Simulation summary

NiSi(010) (clean surface, Pnma indexing, b = shortest axis), surface Ni atom (bonded to 4 Si, and to C of the adsorbate; 0.3 Å above the adsorbate-free surface's top heavy atom; one of 2 alike) beside intact adsorbed W(CO)6, coverage 0.89 per nm² by r2SCAN ΔSCF on r2SCAN+rVV10 geometries (remark: its lab check passed, but had no case like this; the thin slab distorts; the surface is metastable, as it has a lower form; its calibration, in a metal, may not carry over; a bond of the surface opens) => Ni 2p3/2 core-level binding energy relative to E_F (calibrated against one experimental peak) 853.38 eV